Calculated properties

r2SCAN+D3(BJ)-ATM predicts that ZrSn2S3Se3 (P3m1, #156) has an energy of formation of -0.93 eV/atom.

GGA-PBEsol gives Na2CdSnCl6 (R3) an elastic Debye temperature of 195.3 K.

GGA-PBEsol gives hcp metallic silver (-1% biaxial strain in the (11-20) plane) (remark: without LO-TO splitting) a top optical phonon of 180 cm-1.

GGA-PBEsol gives Zr2NbMo5 (C2/m, #12) a phonon-limited resistivity at 300 K of 10.2 μΩ cm.